## Y2NiAg in Amm2
r²SCAN results
colour CIELAB (L*): 81
colour CIELAB (a*): -2
colour CIELAB (b*): 6
colour CIELAB (C*): 7

## YPdSb2 in P4/nmm
r²SCAN results
colour CIELAB (L*): 73
colour CIELAB (a*): 11
colour CIELAB (b*): -3
colour CIELAB (C*): 11

## La2RhGe6 in P-3m1
r²SCAN results
colour CIELAB (L*): 82
colour CIELAB (a*): -2
colour CIELAB (b*): 1
colour CIELAB (C*): 2

## Pd3GeSe in Pmc21
r²SCAN results
colour CIELAB (L*): 77
colour CIELAB (a*): 3
colour CIELAB (b*): -2
colour CIELAB (C*): 3

## Mg2AuZn in P21/m
r²SCAN results
colour CIELAB (L*): 88
colour CIELAB (a*): 1
colour CIELAB (b*): 1
colour CIELAB (C*): 1

## AuSnSe in Pnma
r²SCAN+rVV10 results
colour CIELAB (L*): 76
colour CIELAB (a*): 4
colour CIELAB (b*): 0.00
colour CIELAB (C*): 4

## Ba2TiSe3S in Immm
r²SCAN+rVV10 results
colour CIELAB (L*): 67
colour CIELAB (a*): -1
colour CIELAB (b*): 13
colour CIELAB (C*): 13

## Ba2Au4Ga3Bi in P-4m2
r²SCAN results
colour CIELAB (L*): 83
colour CIELAB (a*): 0.00
colour CIELAB (b*): 3
colour CIELAB (C*): 3